First-principles data

formula; case; theory; remark; reaction barrier measured from the free molecule and the empty glass [eV]; Ea (from the molecule's lowest state next to the bond) [eV]
amorphous-phase As₂Se₃; reaction As-Se + H2 → As-H + H-Se of one molecule with one As-Se bond, one typical bond, r = 2.45 Å, θ(As–Se–As) = 85°, nearest neighbors of attacked As: 3 Se, of leaving Se: 2 As; rev-vdW-DF2 on r2SCAN+rVV10 geometries; "barely checked against measurements; a learned potential made the glass; probably about 0.2 eV too low, to judge by coupled cluster on molecules"; 1.31; 0.78
porous organosilicate glass (SiCOH) with two methyl groups to three Si (modelled as Si27C18O45H54); reaction Si-CH3 + H2S → Si-SH + CH4 of one molecule with one Si-CH3 bond, at one 1.84 Å bond picked for a low transition state, with the attacked Si bonded to 3 O and 1 C, and the leaving C to 3 H and 1 Si at angles of 111°, 111° and 111° to the bond; r2SCAN+rVV10; "barely checked against measurements; the glass is a bond-switching model; probably about 0.2 eV too low, to judge by coupled cluster on molecules"; 2.07; 2.47
a-SiO₂ with a low mass density; reaction Si-O + NH3 → Si-NH2 + H-O of one molecule with one Si-O bond, one typical bond, r = 1.63 Å, θ(Si–O–Si) = 136°, nearest neighbors of attacked Si: 4 O, of leaving O: 2 Si; r2SCAN on r2SCAN+rVV10 geometries; "barely checked against measurements; the glass is a bond-switching model; probably about 0.2 eV too low, to judge by coupled cluster on molecules"; 1.82; 1.65